First-principles data

Compound & Symmetry & measured & Functional & Modulus of elasticity in shear [GPa] & Young's modulus E [GPa] & Negative ratio of transverse to axial strain & Density [g/cm^3] & Modulus of hydrostatic compression [GPa] & Universal elastic anisotropy index \\
\hline
La$_2$RuAu & Amm2, #38 & - & r2SCAN & 21.4 & 57.9 & 0.35 & 9.30 & 65.4 & 0.47 \\
La$_3$Y$_4$ & I4/mmm, #139 & - & r2SCAN & 22.7 & 55.0 & 0.21 & 5.13 & 31.8 & 1.0 \\
NpPt & Cmcm, #63 & - & r2SCAN & 29.3 & 80.5 & 0.37 & 15.4 & 105 & 0.65 \\
La4SiTe2Se & P2/m & - & r²SCAN+rVV10 & 34.4 & 87.2 & 0.27 & 6.03 & 62.6 & 1.9 \\
Al2O3 & P21/m & Al2O3 (R-3c): shear modulus = 158 GPa (ceramic, 298 K, commercial grade AD-999); Al2O3 (phase not stated): Young's modulus = 390 GPa (filament), Poisson's ratio = 0.25 (298 K, approximate, typical value), density = 4 g/cm³ (300 K), bulk modulus = 263 GPa & r2SCAN & 63.1 & 162 & 0.28 & 3.31 & 94.2 & 3.3 \\
HfZrFeGe2 & C2/m & - & r2SCAN & 81.3 & 205 & 0.26 & 9.21 & 141 & 0.43 \\
Ni$_2$RhZn$_3$ & Cmmm, #65 & - & r2SCAN & 73.3 & 193 & 0.32 & 9.47 & 178 & 1.9 \\
Sc$_6$Cu$_5$Si & Cmmm, #65 & - & r2SCAN & 47.7 & 123 & 0.29 & 4.99 & 95.6 & 0.44 \\
FeNi$_6$Pd & P4/mmm, #123 & - & r2SCAN & 94.8 & 247 & 0.30 & 9.47 & 209 & 0.83 \\
CuIn$_4$SbS$_8$ & R3m, #160 & - & r2SCAN & 24.9 & 67.0 & 0.34 & 4.72 & 71.3 & 0.83 \\
NdRhGe$_2$ & Cmcm, #63 & - & r2SCAN & 38.8 & 104 & 0.35 & 8.15 & 111 & 0.36 \\
CuMg$_4$Al$_9$Si$_9$O$_{36}$ & P2, #3 & - & r2SCAN & 53.8 & 142 & 0.32 & 2.63 & 128 & 0.11 \\
La3AuSiS7 & P63 & - & r2SCAN & 34.4 & 88.3 & 0.28 & 5.18 & 67.5 & 0.01 \\
Zr$_2$TiNi$_2$Pd$_2$As$_4$ & Pm, #6 & - & r2SCAN & 65.2 & 169 & 0.30 & 7.82 & 140 & 0.11 \\
B$_3$N$_3$H$_3$F$_3$ & R-3c, #167 & - & r²SCAN+rVV10 & 7.6 & 20.0 & 0.31 & 1.87 & 16.2 & 1.4 \\
La4AsP2Se & P2/m & - & r²SCAN+rVV10 & 45.7 & 115 & 0.25 & 5.69 & 76.9 & 0.99 \\